Relaxed structures from a DFT study of interstitial Ag in HfZrO4 (P21)

They can include metastable forms and reference structures, such as a clean host or a free molecule. Learned potentials proposed many of the starting structures, and made any amorphous part.

A periodic cell (AgHf16O64Zr16, charge +1), relaxed in r2SCAN with forces of up to 0.18 eV/Å left:
97
Lattice="-0.0046 0 10.5321 10.0993 0 5.2652 -0.0023 10.1551 5.266" pbc="T T T"
O 2.173 0.693 1.904
Zr 1.21 2.554 2.459
Zr 3.887 0.048 2.776
O 2.915 3.268 3.335
O 5.25 1.286 3.847
O 0.208 1.278 3.851
O 0.2 6.358 3.864
O 0.211 3.823 4.048
O 2.866 0.755 4.548
O 7.918 0.776 4.53
O 2.864 5.843 4.623
Hf 3.875 2.53 5.121
Hf 1.185 0.018 5.418
Hf 6.267 0.029 5.416
Hf 1.157 5.094 5.429
O 2.203 3.299 5.954
O 7.274 3.279 5.982
O 2.204 8.35 5.968
O 4.881 1.272 6.43
O 9.885 1.279 6.48
O 4.851 6.36 6.482
O 4.888 3.809 6.712
O 7.234 0.716 7.167
O 2.171 0.751 7.162
O 2.158 5.777 7.169
O 7.195 5.785 7.231
Zr 6.259 2.539 7.739
Zr 1.17 2.562 7.708
Zr 1.235 7.619 7.753
Zr 6.237 7.629 7.752
Zr 3.872 5.077 7.999
Zr 8.935 0.019 8.052
Zr 8.919 5.093 8.08
O 2.893 3.241 8.573
O 7.963 3.263 8.613
O 7.962 8.326 8.603
O 2.918 8.414 8.592
O 5.208 1.178 9.025
O 0.204 1.284 9.133
O 5.172 6.327 9.138
O 0.095 6.386 9.111
O 0.187 3.838 9.307
O 0.218 8.895 9.33
O 5.288 8.907 9.303
O 5.29 3.713 9.373
O 2.593 6.095 9.674
O 2.843 0.548 9.751
O 7.902 0.761 9.809
O 7.923 5.841 9.838
Hf 3.829 2.238 10.196
Hf 8.961 2.547 10.346
Hf 3.902 7.703 10.322
Hf 8.95 7.635 10.366
Hf 6.311 5.048 10.721
Hf 0.94 5.173 10.653
Ag 3.524 4.689 10.913
O 2.135 3.002 11.148
O 7.327 3.294 11.25
O 7.29 8.396 11.232
O 2.259 8.431 11.27
O 4.893 1.305 11.683
O 9.913 1.283 11.724
O 4.879 6.421 11.749
O 9.918 6.365 11.729
O 9.925 3.828 11.917
O 4.913 8.901 11.875
O 9.945 8.89 11.941
O 5.095 3.933 12.16
O 7.231 0.689 12.43
O 7.24 5.85 12.442
O 2.099 5.734 12.454
Zr 6.297 2.521 13.038
Zr 1.194 7.619 12.994
Zr 6.244 7.647 12.986
Zr 3.846 10.069 13.212
Zr 8.943 0.006 13.317
Zr 8.897 5.102 13.298
Zr 3.907 5.125 13.523
O 2.941 8.221 13.838
O 7.952 3.278 13.895
O 7.941 8.358 13.883
O 5.298 6.368 14.456
O 0.216 8.893 14.588
O 5.257 8.877 14.571
O 5.228 3.822 14.709
O 7.916 5.816 15.118
Hf 8.938 2.545 15.631
Hf 8.898 7.671 15.608
Hf 3.899 7.66 15.654
Hf 6.253 10.138 15.945
Hf 6.255 5.09 16
Hf 1.133 10.149 15.995
O 7.232 8.354 16.505
O 9.834 6.403 17.011
O 9.918 3.844 17.176
O 4.873 8.91 17.188
O 9.937 8.903 17.182

A periodic cell (AgHf16O64Zr16, charge +3), relaxed in r2SCAN with forces of up to 0.19 eV/Å left:
97
Lattice="-0.0046 0 10.5321 10.0993 0 5.2652 -0.0023 10.1551 5.266" pbc="T T T"
O 2.222 0.849 1.817
Zr 1.169 2.558 2.511
Zr 3.866 0.048 2.752
O 2.851 3.256 3.41
O 5.216 1.273 3.835
O 0.194 1.292 3.853
O 0.187 6.359 3.901
O 0.176 3.823 4.086
O 2.841 0.718 4.522
O 7.903 0.759 4.533
O 2.802 5.876 4.713
Hf 3.85 2.475 5.16
Hf 1.095 5.087 5.491
O 2.206 3.329 5.994
O 7.279 3.283 6.006
O 2.198 8.405 5.996
O 4.878 1.21 6.431
O 4.849 6.338 6.445
O 9.91 1.295 6.48
O 4.895 3.764 6.734
O 2.183 0.749 7.138
O 7.237 0.723 7.16
O 2.122 5.806 7.248
O 7.186 5.776 7.23
Zr 1.167 2.545 7.719
Zr 6.268 2.521 7.749
Zr 1.167 7.648 7.732
Zr 6.229 7.611 7.745
Zr 3.861 5.046 7.949
Zr 8.926 0.031 8.051
Zr 8.916 5.103 8.087
O 2.886 3.221 8.58
O 7.944 8.335 8.609
O 2.874 8.379 8.598
O 7.91 3.31 8.668
O 5.201 1.184 9.033
O 0.186 1.276 9.131
O 5.121 6.332 9.072
O 0.138 6.38 9.163
O 0.143 3.822 9.34
O 0.187 8.91 9.312
O 5.273 8.918 9.288
O 5.236 3.733 9.419
O 2.818 0.594 9.726
O 7.891 0.771 9.801
O 2.647 5.909 9.794
O 7.925 5.876 9.821
Hf 3.837 2.235 10.182
Hf 3.898 7.762 10.284
Hf 8.939 2.531 10.372
Hf 8.946 7.662 10.355
Hf 6.405 5.01 10.665
Hf 0.895 5.134 10.707
Hf 1.172 10.15 10.698
Hf 6.266 10.147 10.684
Ag 3.658 4.82 11.045
O 2.265 3.345 11.123
O 7.269 8.365 11.242
O 7.278 3.278 11.275
O 2.237 8.392 11.262
O 4.835 6.344 11.581
O 4.894 1.3 11.676
O 9.912 1.272 11.723
O 9.866 6.377 11.769
O 4.899 8.818 11.889
O 9.915 8.915 11.917
O 9.894 3.819 11.951
O 4.936 3.914 12.199
O 7.221 0.716 12.441
O 7.185 5.798 12.442
O 2.068 5.73 12.525
Zr 6.263 2.5 13.049
Zr 1.183 7.618 13.018
Zr 6.279 7.617 13.022
Zr 3.848 10.05 13.216
Zr 8.883 5.101 13.339
Zr 3.785 5.094 13.699
O 7.897 3.287 13.913
O 2.924 8.23 13.861
O 7.929 8.355 13.879
O 5.244 6.352 14.43
O 0.207 8.899 14.576
O 5.257 8.875 14.58
O 5.177 3.799 14.748
O 7.894 5.844 15.104
Hf 8.898 2.515 15.626
Hf 8.903 7.673 15.631
Hf 3.892 7.683 15.676
Hf 6.252 10.134 15.949
Hf 6.257 5.07 16.005
Hf 1.122 10.152 15.971
O 7.235 8.367 16.508
O 9.802 6.388 17.044
O 9.926 3.815 17.21
O 4.862 8.9 17.192
O 9.929 8.892 17.181
Zr 8.927 10.154 18.571

A periodic cell (AgHf16O64Zr16, charge -1), relaxed in r2SCAN with forces of up to 0.16 eV/Å left:
97
Lattice="-0.0046 0 10.5321 10.0993 0 5.2652 -0.0023 10.1551 5.266" pbc="T T T"
O 2.058 0.438 2.12
Zr 1.269 2.5 2.331
Zr 3.889 0.025 2.835
O 2.91 3.176 3.375
O 0.215 1.346 3.863
O 5.242 1.291 3.892
O 0.186 6.413 3.91
O 0.193 3.89 4.069
O 7.871 0.824 4.534
O 2.894 0.725 4.632
O 2.862 5.808 4.659
Hf 3.854 2.531 5.175
Hf 6.258 0.04 5.442
Hf 1.164 0.071 5.432
Hf 1.147 5.123 5.459
O 2.167 3.298 5.977
O 7.287 3.297 6.007
O 2.168 8.268 5.956
O 4.863 1.27 6.468
O 9.734 1.274 6.541
O 4.83 6.365 6.505
O 4.876 3.816 6.769
O 7.18 0.703 7.208
O 2.132 0.754 7.228
O 2.134 5.756 7.24
O 7.178 5.789 7.255
Zr 1.119 2.595 7.733
Zr 1.241 7.678 7.749
Zr 6.244 2.545 7.776
Zr 6.213 7.626 7.766
Zr 8.926 0.053 8.076
Zr 3.85 5.069 8.096
Zr 8.931 5.122 8.117
O 2.881 3.188 8.575
O 7.962 3.278 8.607
O 7.946 8.334 8.616
O 2.958 8.354 8.605
O 5.198 1.166 9.043
O 0.117 1.318 9.101
O 0.086 6.472 9.124
O 5.183 6.323 9.161
O 0.217 3.91 9.33
O 5.283 8.903 9.324
O 0.203 8.953 9.344
O 5.262 3.723 9.404
O 2.638 6.097 9.748
O 2.954 0.245 9.785
O 7.889 0.773 9.83
O 7.912 5.838 9.862
Hf 3.716 2.126 10.165
Hf 8.967 2.591 10.341
Hf 3.878 7.671 10.365
Hf 8.945 7.658 10.393
Hf 6.211 0.012 10.688
Hf 6.248 5.025 10.74
Hf 0.93 5.319 10.682
Hf 1.157 0.051 10.768
O 1.798 2.056 10.904
Ag 3.271 4.393 11.105
O 7.317 3.266 11.246
O 7.278 8.411 11.238
O 2.237 8.482 11.28
O 4.827 1.331 11.72
O 9.89 1.328 11.732
O 4.84 6.38 11.726
O 9.913 6.395 11.76
O 9.895 3.866 11.937
O 4.913 8.874 11.886
O 9.923 8.912 11.949
O 5.248 4.016 12.294
O 7.192 0.684 12.436
O 7.26 5.881 12.439
O 2.039 5.893 12.51
Zr 6.231 7.621 12.997
Zr 1.161 7.69 13.025
Zr 6.309 2.526 13.092
Zr 3.831 10.025 13.199
Zr 8.903 0.024 13.329
Zr 8.9 5.155 13.326
Zr 3.851 5.076 13.51
O 2.975 8.145 13.804
O 7.96 3.327 13.923
O 7.927 8.362 13.884
O 5.28 6.344 14.449
O 5.285 8.857 14.572
O 0.19 8.954 14.608
O 5.194 3.813 14.786
O 7.904 5.846 15.144
Hf 3.887 7.655 15.642
Hf 8.868 7.726 15.62
Hf 8.975 2.587 15.651
Hf 6.234 5.095 16.026
O 7.201 8.374 16.52
O 9.762 6.477 17.075
O 10.004 3.879 17.159
O 4.852 8.92 17.193
O 9.9 8.963 17.173

A periodic cell (AgHf16O64Zr16, charge -3), relaxed in r2SCAN with forces of up to 0.17 eV/Å left:
97
Lattice="-0.0046 0 10.5321 10.0993 0 5.2652 -0.0023 10.1551 5.266" pbc="T T T"
O 2.089 0.497 2.109
Zr 1.286 2.549 2.304
Zr 3.91 0.084 2.824
O 2.953 3.154 3.346
O 0.23 1.335 3.864
O 5.277 1.312 3.891
O 0.183 6.42 3.91
O 0.217 3.892 4.038
O 7.893 0.811 4.542
O 2.916 0.751 4.637
O 2.852 5.803 4.652
Hf 3.881 2.559 5.166
Hf 6.276 0.037 5.447
Hf 1.176 0.091 5.423
Hf 1.146 5.113 5.451
O 2.143 3.265 5.915
O 7.298 3.303 5.97
O 2.184 8.246 6.001
O 4.874 1.27 6.46
O 9.77 1.278 6.526
O 4.864 6.415 6.482
O 4.877 3.83 6.713
O 2.104 0.733 7.23
O 7.218 0.686 7.196
O 7.174 5.789 7.24
O 2.108 5.661 7.257
Zr 6.261 2.54 7.719
Zr 1.123 2.587 7.708
Zr 1.33 7.564 7.843
Zr 6.199 7.631 7.759
Zr 8.967 0.034 8.064
Zr 8.913 5.125 8.113
Zr 3.829 4.963 8.224
O 2.949 3.008 8.441
O 8.03 3.244 8.557
O 7.958 8.339 8.605
O 2.996 8.465 8.591
O 5.215 1.133 9.04
O 0.131 1.316 9.1
O 5.2 6.352 9.163
O 5.468 3.621 9.298
O 0.24 3.911 9.3
O 5.302 8.928 9.324
O 0.227 8.925 9.368
O 2.433 6.382 9.677
O 2.975 0.27 9.797
O 7.912 0.755 9.832
O 7.899 5.836 9.84
Hf 3.755 2.187 10.147
Hf 8.965 2.591 10.313
Hf 3.869 7.717 10.354
Hf 8.959 7.652 10.401
Hf 6.216 0.017 10.672
Hf 6.172 5.021 10.69
Hf 0.925 5.32 10.687
Hf 1.193 0.057 10.792
O 1.843 2.109 10.897
Ag 3.319 4.506 10.961
O 7.324 3.266 11.239
O 7.287 8.402 11.23
O 2.28 8.558 11.318
O 9.888 1.335 11.728
O 4.854 1.353 11.708
O 4.769 6.402 11.742
O 9.909 6.381 11.752
O 9.883 3.862 11.904
O 4.932 8.889 11.899
O 9.958 8.896 11.979
O 5.198 3.996 12.23
O 7.197 0.697 12.441
O 7.222 5.87 12.412
O 2.005 5.97 12.508
Zr 6.215 7.609 13
Zr 1.149 7.719 13.027
Zr 6.303 2.559 13.059
Zr 3.813 10.032 13.21
Zr 8.903 0.032 13.332
Zr 8.869 5.144 13.289
Zr 3.803 5.073 13.465
O 2.962 8.167 13.825
O 7.983 3.301 13.897
O 7.917 8.376 13.878
O 5.257 6.341 14.424
O 10.087 6.45 14.366
O 5.282 8.843 14.582
O 0.194 8.964 14.633
O 5.223 3.818 14.732
O 7.858 5.847 15.117
Hf 8.991 2.592 15.637
Hf 8.855 7.722 15.607
Hf 3.888 7.652 15.652
Hf 6.193 5.114 16.013
O 7.202 8.383 16.513
O 9.977 3.894 17.126
O 9.743 6.494 17.062
O 4.863 8.955 17.195
O 9.897 8.978 17.171

A periodic cell (AgHf16O64Zr16, atomic moments summing to 0.8 μB), relaxed in r2SCAN with forces of up to 0.11 eV/Å left:
97
Lattice="-0.0046 0 10.5321 10.0993 0 5.2652 -0.0023 10.1551 5.266" pbc="T T T"
O 2.18 0.709 1.912
Zr 1.215 2.562 2.441
Zr 3.904 0.092 2.775
O 2.933 3.26 3.315
O 0.22 1.263 3.851
O 5.27 1.305 3.859
O 0.204 6.35 3.858
O 0.224 3.82 4.036
O 7.924 0.761 4.542
O 2.88 0.773 4.564
O 2.872 5.825 4.611
Hf 3.885 2.544 5.118
Hf 1.193 0.024 5.424
Hf 6.27 0.029 5.432
Hf 1.166 5.08 5.428
O 2.192 3.273 5.928
O 7.275 3.268 5.965
O 2.21 8.309 6.004
O 4.884 1.276 6.44
O 9.892 1.265 6.48
O 4.863 6.375 6.492
O 4.893 3.806 6.69
O 2.156 0.738 7.179
O 7.245 0.695 7.178
O 2.151 5.702 7.19
O 7.194 5.78 7.234
Zr 1.166 2.547 7.702
Zr 6.272 2.525 7.725
Zr 1.304 7.537 7.842
Zr 6.228 7.634 7.759
Zr 3.879 5.011 8.046
Zr 8.912 5.088 8.084
O 2.933 3.13 8.509
O 8.007 3.232 8.583
O 7.968 8.314 8.607
O 2.932 8.515 8.593
O 5.217 1.174 9.048
O 0.202 1.273 9.135
O 0.007 6.36 9.089
O 5.18 6.348 9.157
O 5.405 3.677 9.317
O 0.198 3.83 9.287
O 5.301 8.927 9.306
O 0.221 8.869 9.368
O 2.417 6.364 9.643
O 2.855 0.57 9.791
O 7.911 0.752 9.82
O 7.923 5.824 9.838
Hf 3.848 2.308 10.205
Hf 8.962 2.542 10.335
Hf 3.885 7.751 10.317
Hf 8.96 7.618 10.383
Hf 0.916 5.177 10.633
Hf 6.27 5.05 10.702
Ag 3.476 4.787 10.781
O 2.111 3.02 11.156
O 7.337 3.307 11.247
O 7.292 8.384 11.233
O 2.282 8.485 11.317
O 4.904 1.321 11.687
O 9.912 1.278 11.724
O 9.927 6.344 11.723
O 4.831 6.429 11.757
O 9.923 3.815 11.902
O 4.919 8.917 11.898
O 9.963 8.866 11.978
O 5.081 3.924 12.126
O 7.231 0.691 12.44
O 2.105 5.731 12.43
O 7.216 5.856 12.428
Zr 6.293 2.537 13.025
Zr 1.194 7.624 12.999
Zr 6.234 7.652 12.99
Zr 3.835 10.087 13.246
Zr 8.87 5.083 13.265
Zr 8.957 10.154 13.321
Zr 3.91 5.121 13.488
O 7.963 3.257 13.886
O 2.929 8.233 13.864
O 7.924 8.361 13.89
O 5.284 6.365 14.445
O 0.215 8.883 14.609
O 5.253 8.871 14.586
O 5.238 3.83 14.682
O 7.883 5.806 15.111
Hf 8.95 2.534 15.626
Hf 8.879 7.66 15.607
Hf 3.9 7.648 15.666
Hf 6.246 10.146 15.945
Hf 6.235 5.09 16.004
Hf 1.157 10.119 16.021
O 7.227 8.356 16.512
O 9.833 6.407 17.009
O 9.899 3.848 17.154
O 4.874 8.925 17.195
O 9.939 8.9 17.203
Zr 8.938 10.153 18.593

A periodic cell (AgHf16O64Zr16, charge +2, atomic moments summing to 0.9 μB), relaxed in r2SCAN with forces of up to 0.20 eV/Å left:
97
Lattice="-0.0046 0 10.5321 10.0993 0 5.2652 -0.0023 10.1551 5.266" pbc="T T T"
O 2.202 0.773 1.853
Zr 1.2 2.57 2.473
Zr 3.88 0.044 2.76
O 2.896 3.26 3.365
O 0.212 1.288 3.845
O 5.238 1.28 3.837
O 0.204 6.36 3.88
O 0.206 3.825 4.056
O 2.863 0.731 4.532
O 7.917 0.764 4.524
O 2.847 5.855 4.656
Hf 3.87 2.505 5.136
Hf 1.186 0.007 5.417
Hf 6.271 0.014 5.412
Hf 1.137 5.094 5.453
O 2.212 3.315 5.968
O 7.275 3.276 5.986
O 2.206 8.38 5.972
O 4.885 1.247 6.429
O 9.908 1.292 6.472
O 4.856 6.349 6.465
O 4.898 3.79 6.721
O 2.182 0.746 7.145
O 7.241 0.718 7.158
O 2.15 5.799 7.195
O 7.197 5.778 7.23
Zr 6.27 2.529 7.741
Zr 1.175 2.553 7.708
Zr 1.198 7.64 7.73
Zr 6.239 7.62 7.744
Zr 8.939 0.031 8.049
Zr 3.872 5.065 7.97
Zr 8.926 5.1 8.078
O 2.897 3.232 8.572
O 7.944 3.283 8.634
O 7.961 8.326 8.599
O 2.901 8.384 8.591
O 5.208 1.188 9.031
O 0.199 1.28 9.126
O 5.157 6.332 9.112
O 0.132 6.383 9.134
O 0.17 3.826 9.315
O 0.207 8.905 9.309
O 5.287 8.914 9.29
O 5.264 3.727 9.4
O 2.83 0.585 9.735
O 2.624 5.989 9.716
O 7.904 0.767 9.8
O 7.937 5.856 9.829
Hf 3.835 2.252 10.196
Hf 8.963 2.54 10.35
Hf 3.912 7.734 10.305
Hf 8.956 7.651 10.354
Hf 6.378 5.029 10.701
Hf 0.938 5.131 10.683
Ag 3.635 4.778 10.964
O 2.182 3.206 11.131
O 7.281 8.377 11.227
O 7.317 3.287 11.255
O 2.251 8.406 11.255
O 4.896 1.295 11.676
O 9.918 1.277 11.718
O 4.861 6.391 11.688
O 9.9 6.374 11.745
O 9.921 3.827 11.926
O 4.912 8.871 11.877
O 9.93 8.908 11.917
O 5.035 3.908 12.17
O 7.232 0.696 12.429
O 7.225 5.823 12.443
O 2.089 5.723 12.481
Zr 6.286 2.505 13.038
Zr 1.198 7.613 12.995
Zr 6.266 7.633 12.997
Zr 3.855 10.067 13.213
Zr 8.945 0.001 13.302
Zr 8.906 5.102 13.321
Zr 3.868 5.109 13.594
O 2.939 8.227 13.843
O 7.931 3.282 13.896
O 7.941 8.355 13.874
O 5.287 6.364 14.447
O 0.22 8.895 14.57
O 5.261 8.88 14.57
O 5.211 3.813 14.726
O 7.917 5.825 15.11
Hf 8.918 2.532 15.621
Hf 8.911 7.667 15.615
Hf 3.903 7.669 15.658
Hf 6.257 10.135 15.94
Hf 6.264 5.082 16
Hf 1.13 10.152 15.972
O 7.239 8.355 16.499
O 9.829 6.388 17.023
O 9.91 3.826 17.189
O 4.873 8.903 17.185
O 9.938 8.894 17.17

A periodic cell (AgHf16O64Zr16, charge +1), relaxed in r2SCAN:
97
Lattice="-0.0046 0 10.5321 10.0993 0 5.2652 -0.0023 10.1551 5.266" pbc="T T T"
O 2.053 0.677 1.915
Zr 1.154 2.551 2.472
Zr 3.892 0.058 2.991
O 2.934 3.09 3.28
O 0.165 1.276 3.869
O 5.282 1.276 3.928
O 0.186 6.374 3.877
O 0.193 3.826 4.051
O 2.863 5.52 4.482
O 2.844 0.738 4.628
O 7.903 0.733 4.587
Hf 3.871 2.567 5.122
Hf 1.13 0.012 5.438
Hf 6.232 0.003 5.475
Hf 1.122 5.093 5.467
O 2.154 3.238 5.942
O 2.134 7.726 5.899
O 7.191 3.256 5.978
O 4.862 6.347 6.413
O 4.816 1.266 6.491
O 9.766 1.361 6.497
O 4.842 3.805 6.66
O 2.113 0.695 7.194
O 7.158 0.686 7.238
O 7.204 5.758 7.165
O 2.063 5.609 7.265
Zr 1.19 2.576 7.716
Zr 1.181 7.584 7.745
Zr 6.2 2.526 7.764
Zr 6.267 7.59 7.769
Zr 8.889 0.001 8.089
Zr 3.846 5.081 8.055
Zr 8.917 5.091 8.056
O 2.895 3.268 8.599
O 7.929 3.251 8.598
O 2.882 8.34 8.583
O 7.936 8.349 8.62
O 0.061 1.349 9.102
O 5.213 6.345 9.104
O 0.164 6.358 9.133
O 5.148 1.219 9.153
O 0.179 3.836 9.313
O 5.245 3.804 9.307
O 0.171 8.899 9.327
O 5.207 8.89 9.437
O 2.611 0.931 9.726
O 7.881 0.741 9.837
O 2.831 5.827 9.822
O 7.887 5.856 9.796
Hf 3.858 2.58 10.335
Hf 8.913 2.55 10.355
Hf 3.847 7.6 10.377
Hf 8.93 7.632 10.364
Hf 0.853 0.194 10.633
Hf 1.145 5.099 10.688
Hf 6.236 5.089 10.671
O 7.248 3.292 11.22
O 2.174 8.369 11.222
O 7.261 8.359 11.248
O 2.212 3.343 11.261
O 4.803 1.289 11.749
O 9.878 1.287 11.73
O 4.847 6.33 11.681
O 9.829 6.361 11.761
O 4.881 3.786 11.866
O 9.89 3.819 11.909
O 9.963 8.937 11.898
O 4.855 8.87 11.978
O 7.189 0.752 12.441
O 2.131 5.813 12.44
O 7.192 5.778 12.422
Zr 6.214 2.551 12.979
Zr 1.137 7.642 12.974
Zr 6.232 7.604 12.99
Zr 3.812 4.952 13.189
Zr 8.859 0.03 13.288
Zr 8.899 5.104 13.309
Zr 3.828 10.138 13.284
O 2.861 8.29 13.847
O 7.899 3.279 13.873
O 7.943 8.315 13.864
O 5.203 6.214 14.262
O 5.228 3.774 14.57
O 5.244 8.78 14.636
O 0.171 8.945 14.582
O 7.872 5.817 15.079
Hf 3.833 7.234 15.416
Hf 8.852 2.622 15.6
Hf 8.917 7.621 15.618
Hf 6.226 5.032 15.947
Hf 6.231 10.108 15.982
Ag 3.301 9.551 16.281
O 7.276 8.357 16.507
O 9.88 6.37 16.999
O 9.896 3.841 17.172
O 9.89 8.906 17.188
O 5.049 8.986 17.42

A periodic cell (AgHf16O64Zr16, charge +1), relaxed in r2SCAN with forces of up to 0.18 eV/Å left:
97
Lattice="-0.0046 0 10.5321 10.0993 0 5.2652 -0.0023 10.1551 5.266" pbc="T T T"
Zr 1.163 2.591 2.495
Zr 3.914 0.055 2.816
O 2.905 3.275 3.319
O 0.213 1.256 3.853
O 5.258 1.296 3.882
O 0.196 6.334 3.861
O 0.224 3.812 4.068
O 2.824 0.785 4.487
O 7.929 0.761 4.57
O 2.869 5.826 4.624
Hf 3.874 2.55 5.113
Hf 1.173 0.005 5.43
Hf 6.266 0.035 5.44
Hf 1.172 5.092 5.445
O 2.218 3.302 5.988
O 7.251 3.263 6.009
O 2.171 8.312 5.99
O 4.858 1.271 6.451
O 9.889 1.26 6.526
O 4.85 6.355 6.465
O 4.859 3.794 6.685
O 2.181 0.747 7.14
O 7.178 0.687 7.231
O 2.161 5.744 7.206
O 7.195 5.802 7.222
Zr 1.198 2.557 7.732
Zr 6.223 7.644 7.74
Zr 6.211 2.553 7.796
Zr 1.233 7.572 7.788
Zr 3.92 5.062 7.993
Zr 8.9 0.01 8.089
Zr 8.898 5.083 8.074
O 7.992 3.22 8.614
O 7.94 8.325 8.61
O 2.88 8.459 8.602
O 2.926 3.131 8.691
O 5.07 1.254 9.145
O 0.103 6.362 9.127
O 5.141 6.411 9.1
O 0.202 1.266 9.161
O 5.446 3.912 9.246
O 0.182 3.823 9.322
O 5.27 8.943 9.304
O 0.193 8.881 9.352
O 2.712 0.33 9.684
O 2.625 6.071 9.729
O 7.887 0.777 9.834
O 7.924 5.842 9.83
Hf 3.894 7.694 10.328
Hf 8.962 2.549 10.365
Hf 8.92 7.598 10.371
Hf 3.491 1.925 10.455
Ag 3.697 4.498 10.725
Hf 1.011 5.132 10.683
Hf 6.335 5.064 10.746
O 2.006 3.19 11.166
O 7.281 8.395 11.234
O 7.342 3.316 11.275
O 2.244 8.429 11.262
O 4.919 1.313 11.747
O 9.912 1.274 11.739
O 4.871 6.409 11.728
O 9.927 6.352 11.732
O 9.939 3.818 11.935
O 4.905 8.894 11.873
O 9.92 8.864 11.983
O 2.355 0.887 12.163
O 5.13 3.963 12.206
O 2.122 5.724 12.437
O 7.231 0.693 12.455
O 7.274 5.883 12.455
Zr 1.197 7.589 12.991
Zr 6.239 7.646 12.997
Zr 6.303 2.535 13.068
Zr 3.865 10.083 13.196
Zr 8.935 -0.001 13.323
Zr 8.916 5.088 13.316
Zr 3.888 5.148 13.458
O 2.966 8.156 13.801
O 7.952 3.276 13.929
O 7.925 8.353 13.905
O 5.287 6.375 14.439
O 0.182 8.853 14.592
O 5.253 8.906 14.567
O 5.222 3.824 14.703
O 7.907 5.81 15.124
Hf 8.895 7.643 15.629
Hf 3.881 7.655 15.636
Hf 8.931 2.546 15.658
Hf 6.248 5.08 15.99
Hf 1.022 10.053 16.015
Hf 6.243 10.154 15.955
O 7.229 8.374 16.501
O 9.858 6.377 17.013
O 9.869 3.833 17.205
O 4.847 8.918 17.181
O 9.931 8.891 17.203

A periodic cell (AgHf16O64Zr16, atomic moments summing to 0.8 μB), relaxed in r2SCAN with forces of up to 0.19 eV/Å left:
97
Lattice="-0.0046 0 10.5321 10.0993 0 5.2652 -0.0023 10.1551 5.266" pbc="T T T"
O 2.022 0.412 2.134
Zr 1.203 2.487 2.446
Zr 3.87 0.009 2.827
O 2.904 3.22 3.308
O 0.184 1.323 3.885
O 5.232 1.287 3.869
O 0.192 6.397 3.905
O 0.195 3.862 4.074
O 7.887 0.817 4.542
O 2.868 0.75 4.607
O 2.871 5.81 4.659
Hf 3.86 2.538 5.14
Hf 6.257 0.036 5.429
Hf 1.161 0.054 5.442
Hf 1.149 5.119 5.464
O 2.179 3.302 5.967
O 7.282 3.3 6.01
O 2.171 8.3 5.95
O 4.859 1.272 6.442
O 9.754 1.29 6.545
O 4.836 6.364 6.511
O 4.872 3.813 6.751
O 7.178 0.703 7.197
O 2.137 0.755 7.212
O 2.131 5.777 7.231
O 7.183 5.789 7.256
Zr 1.135 2.594 7.728
Zr 1.221 7.701 7.729
Zr 6.24 2.546 7.764
Zr 6.221 7.625 7.775
Zr 8.909 0.043 8.065
Zr 3.846 5.077 8.07
Zr 8.924 5.112 8.116
O 2.872 3.208 8.593
O 7.96 3.271 8.612
O 2.949 8.329 8.616
O 7.952 8.347 8.616
O 5.205 1.157 9.023
O 0.159 1.329 9.138
O 0.095 6.469 9.121
O 5.186 6.314 9.172
O 0.2 3.905 9.331
O 0.196 8.949 9.34
O 5.272 8.899 9.323
O 5.255 3.72 9.401
O 2.931 0.308 9.754
O 7.882 0.77 9.83
O 2.663 6.032 9.768
O 7.912 5.837 9.86
Hf 3.77 2.119 10.154
Hf 8.944 2.582 10.359
Hf 3.88 7.661 10.364
Hf 8.951 7.668 10.381
Hf 6.251 5.038 10.736
Hf 0.904 5.313 10.663
Hf 1.169 0.095 10.775
O 1.919 2.181 11.041
Ag 3.272 4.382 11.103
O 7.276 8.399 11.238
O 7.3 3.282 11.255
O 2.238 8.464 11.282
O 4.838 1.304 11.71
O 9.891 1.325 11.745
O 4.829 6.376 11.755
O 9.906 6.399 11.757
O 9.899 3.864 11.938
O 4.912 8.873 11.878
O 9.912 8.925 11.926
O 5.141 3.966 12.22
O 7.202 0.697 12.446
O 2.064 5.835 12.492
O 7.231 5.859 12.453
Zr 6.237 7.635 12.995
Zr 1.169 7.672 13.032
Zr 6.288 2.534 13.07
Zr 3.83 10.027 13.19
Zr 8.923 0.035 13.343
Zr 8.892 5.151 13.32
Zr 3.885 5.143 13.524
O 2.983 8.137 13.804
O 7.948 3.316 13.914
O 7.929 8.358 13.887
O 5.298 6.358 14.469
O 5.273 8.861 14.577
O 0.212 8.956 14.604
O 5.202 3.826 14.749
O 7.92 5.834 15.15
Hf 8.875 7.721 15.623
Hf 8.958 2.588 15.651
Hf 3.888 7.663 15.66
Hf 6.24 5.095 16.028
Hf 6.224 10.147 15.964
O 7.207 8.367 16.524
O 9.779 6.472 17.072
O 10.009 3.878 17.173
O 4.855 8.907 17.203
O 9.909 8.955 17.185
